formula & space group & system & theory & result \\
\hline
tetragonal Cu4 O3 S1 & #121 & - & r2SCAN & density of states within about 0.4 eV of the Fermi energy 0.505 states/eV per atom; highest Γ-point phonon frequency of the simulation cell 520.0 cm-1; mixing enthalpy with respect to P42/mmc CuO and P42/mmc CuS 74.44 meV per atom \\
Ru2CuPtO8 & Immm & - & OFR2 & density of states within about 0.4 eV of the Fermi energy 0.631 states/eV per atom \\
tetragonal Nb1 Pt1 & #123 & - & r2SCAN+SOC & density of states within about 0.4 eV of the Fermi energy 0.578 states/eV per atom \\
orthorhombic Hf1 Mn3 Ti2 V6 & #71 & -3.6% biaxial strain in the (001) plane & r2SCAN+rVV10+SOC & density of states within about 0.4 eV of the Fermi energy 0.958 states/eV per atom \\
hexagonal N3 Nb2 Zr1 & #187 & - & r2SCAN & density of states within about 0.4 eV of the Fermi energy 0.295 states/eV per atom \\
monoclinic Ag2 Cu3 & #12 & - & HSE06 & density of states within about 0.4 eV of the Fermi energy 0.236 states/eV per atom \\
trigonal As2 In6 N3 P1 & #157 & at 6 GPa & PBEsol & density of states within about 0.4 eV of the Fermi energy 0.150 states/eV per atom \\
rhombohedral Ca1 Ge1 In4 S8 & #160 & - & TM & density of states within about 0.4 eV of the Fermi energy 0.126 states/eV per atom \\
tetragonal Cd3 Ga8 In1 & #115 & - & PBEsol & density of states within about 0.4 eV of the Fermi energy 0.388 states/eV per atom; highest Γ-point phonon frequency of the simulation cell 227.2 cm-1 \\
V3MoW & Cmcm & - & r2SCAN & density of states within about 0.4 eV of the Fermi energy 1.034 states/eV per atom; highest Γ-point phonon frequency of the simulation cell 298.9 cm-1; mixing enthalpy with respect to I4/mmm V$_3$W$_2$ and I4/mmm V$_3$Mo$_2$ 2.743 meV per atom \\
W2TiMoTe8 & P3m1 & - & r2SCAN+rVV10 & density of states within about 0.4 eV of the Fermi energy 0.234 states/eV per atom \\
orthorhombic Al3 Fe2 Mn1 & #65 & - & PBEsol+SOC & density of states within about 0.4 eV of the Fermi energy 0.707 states/eV per atom; largest local spin magnetic moment μ$_{spin}$ 2.517 μ_B; maximum on-site orbital magnetic moment (absolute value) 0.054 μ_B \\
cubic Ga1 N1 Y3 & #221 & - & HSE06 & density of states within about 0.4 eV of the Fermi energy 0.336 states/eV per atom \\
ZrVGe & P4/nmm & - & HSE12s & density of states within about 0.4 eV of the Fermi energy 0.375 states/eV per atom \\
monoclinic Ag1 Lu1 Pd2 & #12 & - & r2SCAN & density of states within about 0.4 eV of the Fermi energy 0.372 states/eV per atom \\
orthorhombic As1 Ga4 N2 Sb1 & #25 & - & PBEsol & density of states within about 0.4 eV of the Fermi energy 0.184 states/eV per atom; highest Γ-point phonon frequency of the simulation cell 591.6 cm-1 \\